Si in #11, (001) slab, 15.7 Å film, hydrogen-capped by PET-OMAD-S (machine-learned potential) → surface energy referenced to the bulk and molecular H2 0.108 J/m²
TaAlB in Cmcm, (001) surface, 4.6 Å film by r2SCAN+SOC → theoretical E_gap 0.00 eV
HfTeH2 in #160 by PBEsol → elastic tensor component C44 46.08 GPa, Poisson's ratio (Voigt–Reuss–Hill average) 0.226, speed of sound (longitudinal, polycrystalline) 4.414 km/s, polycrystalline shear wave velocity 2.627 km/s, θ_D from elastic constants 365.1 K
Ba2Pd6GaAs in R-3m, (10-10) surface, 7.6 Å film by PBEsol → theoretical E_gap 0.00 eV
Ca2Ir2GaSi in P4mm by PBEsol → average volume per atom 19.9 A^3/atom
Sr2Zn3InAl4 in #21, Li_Zn center (4-fold site), 1 in 9 by r2SCAN+rVV10 → near-Fermi-level density of states (DOS, window half-width ≈ 0.4 eV) 0.304 states/eV per atom
Cs2BaCd2S4 in C2/m by PBEsol → E_form -1.20 eV per atom
MoNiCu in #187, (11-20) slab, 4.1 Å film by HISS → near-Fermi-level density of states (DOS, window half-width ≈ 0.2 eV) 0.692 states/eV per atom
Hf2Sb in I4/mmm, (001) surface, 4.7 Å film by HLE17 → WF 3.84 eV
TaPd2 in #71, Pb_Pd center, 1 in 18 by r2SCAN → near-Fermi-level density of states (DOS, window half-width ≈ 0.4 eV) 0.510 states/eV per atom
Mo3WCr9 in #160 by PET-OMat-S (machine-learned potential) → E_form 0.10 eV per atom
Nb3Ir4Zn in #123, (110) slab, 8.1 Å film by r2SCAN → near-Fermi-level density of states (DOS, window half-width ≈ 0.2 eV) 0.848 states/eV per atom
BaNiGa2 in #63, (001) slab, 14.1 Å film by r2SCAN+rVV10 → WF 3.18 eV
Sc4Zr in #87, (110) slab, 15.2 Å film by HSE06 (remark: doubtful: it includes the strain energy of another functional's geometry) → E_surf 1.30 J/m²
BaH2O7Cl2 in C2/c, Se substituting for Cl, 1 in 4 by GW (G₀W₀@r2SCAN) → theoretical widest DOS gap near the Fermi level E_F 4.615 eV, theoretical ε(lowest unoccupied) − ε(highest occupied) 3.646 eV
ordered PtSe0.5S0.5 in #123 by PBEsol → polycrystalline shear wave velocity 1.652 km/s, θ_D from elastic constants 218.3 K
H2VSeO5 in #2, S_O center (next to 1 Se and 2 V), 1 in 20 by rVV10 → total magnetization of the cell 4 μ_B, maximum local spin moment 0.726 μ_B
Co6NiCu3 in #156, Pd_Cu center (site 1 of 3), 16.7% Pd by HSE03 → near-Fermi-level density of states (DOS, window half-width ≈ 0.4 eV) 0.363 states/eV per atom, degree of spin polarisation around E_F -33.33 %, total magnetization of the cell 25.82 μ_B, maximum local spin moment 2.160 μ_B
ZrTaSi in I4/mmm, (001) surface, 14.6 Å film by GAM → WF 3.01 eV
ZnWO4 in P2/c, Ca substituting for Zn, 1 in 4 by r2SCAN+D3(BJ) → substitution energy E_sub -3.82 eV
Ag3SiTe4 in I-42m by r2SCAN → near-Fermi-level density of states (DOS, window half-width ≈ 0.2 eV) 0.657 states/eV per atom
NaTi2Cl6 in #162 by PBEsol (remark: doubtful: it relaxed to a cell whose proportions differ from the given one's by over 8%) → maximum local spin moment 1.174 μ_B
ordered SnS0.5SeTe0.5 in #44 by r2SCAN → theoretical E_gap 0.00 eV
Pd6Au5Al in Immm, (001) surface, 6.2 Å film by r2SCAN → E_surf 1.25 J/m²